Zr₃Se in Cmcm, uniaxial strain ∥ [010]: +1.5% by DFT-HSE06 → calculated band gap 0.00 eV
Sc₂AsS in R3̄m by DFT-PBEsol → calculated band gap 0.00 eV
MgZnSe2 in R3m, +2.4% biaxial strain in the (10-10) plane by sX-LDA → calculated band gap 2.21 eV
ordered AlP₀.₅As₀.₅ in R3̄m, constrained to the Ga₂PAs lattice by r2SCAN+D3(BJ) → calculated band gap 0.47 eV
SmCsO₂ in R3̄m by DFT-HSE06 → calculated band gap 0.00 eV
AuIr₃Y₄ in P4/mmm, pressure: 3 GPa by DFT-HSE06 → calculated band gap 0.00 eV
ScSH in P6̄m2 by DFT-HSE06 → calculated band gap 1.64 eV
ZrPtAl in P-62m by DFT-PBEsol → calculated band gap 0.00 eV
MgPbSnTe3 in P3m1, +3% uniaxial strain along [0001] by r2SCANh → calculated band gap 0.39 eV
Al₂GaN₂As in P3m1 by LAK → calculated band gap 0.00 eV
Ca2MnCl6 in R-3 by DFT (LDA) → calculated band gap 1.83 eV
Hf₂In₄GeO₁₂ in P1 by DFT-r2SCAN → calculated band gap 2.94 eV
La4PdAg3 in Pmm2, -0.75% biaxial strain in the (001) plane by DFT-PBEsol → calculated band gap 0.00 eV
Ta5Al in C2/m, at 3 GPa by DFT-HSE06 → calculated band gap 0.00 eV
Ga₄CaO₇ in C2/c, uniaxial strain ∥ [010]: +0.5% by WC → calculated band gap 2.60 eV
ThCuNO in P4/nmm by LAK → calculated band gap 0.76 eV
CsAlS2 in C2/c by DFT-HSE06 → calculated band gap 4.51 eV
SnZnSc₂N₄ in Pm by HSE12s → calculated band gap 2.15 eV
W₂SnSe₈ in P3̄m1 by HSE06+D3(BJ) → calculated band gap 0.00 eV
C₆H₂B₂Cl₂Se₄ in P1̄, -2% (001) biaxial strain by DD-r2SCANH → calculated band gap 4.95 eV
MoVPtS₆ in Cm by DFT-HSE06 → calculated band gap 0.00 eV
Ti9Al3C2N in P-3m1, -3.6% biaxial strain in the (10-10) plane, other dimensions held by DFT (LDA) → calculated band gap 0.00 eV
Cd2Hg2Te3S in P1 by HSE03 → calculated band gap 0.56 eV
Mg2CdBN3 in P63/mmc, on the lattice of Mg2ZnBN3 by DFT-HSE06 → calculated band gap 0.50 eV
ordered PbZnSe₀.₅Te₁.₅ in P4̄m2 by evGW0@r2SCAN → calculated band gap 0.51 eV
AuCuIn2Pb4 in P3m1, on the lattice of AuCuIn2Sn4 by DFT-r2SCAN → calculated band gap 0.00 eV
GaAuCl₄ in I4̄ by PBEsol+U → calculated band gap 2.09 eV
ZnSnMg₂O₄ in P2/m, pressure: 16 GPa by TPSS (remark: doubtful: the gap is so narrow that the bands may be crossed or inverted) → calculated band gap 0.07 eV
Y2Al3BN6 in R3 by HSE12s → calculated band gap 3.92 eV
Al₆NP₄As in P3m1, pressure: 2 GPa by DFT-PBEsol → calculated band gap 0.19 eV
ZnCu₂SiTe₄ in Aem2 by PBE0 → calculated band gap 1.77 eV; vs observed: ZnCu2SiTe4 (stannite, I-42m): band gap = 1.47 eV (300 K, direct)
Cu₂MgGeTe₄ in Amm2 by DFT-HSE06 → calculated band gap 0.00 eV